| Compound | System | Functional | Remark | Mean ICOHP of the intact back bonds to C before the modification (surface Si bonded to 1 Cl of the added atoms) [eV] | Mean ICOHP of the intact back bonds to C after the modification (surface Si bonded to 1 Cl of the added atoms) [eV] |
|---|---|---|---|---|---|
| 4H-SiC(000-1) surface with every top-layer C capped by one H, after 12.2 H per nm² are exchanged for Cl | 0.98 nm² cell | r²SCAN+rVV10 | a rebuilt layer, which a real surface needn't reach; from a provisional projection; on the hexagonally stacked one of this polytype's two terraces | -7.27 | -7.01 |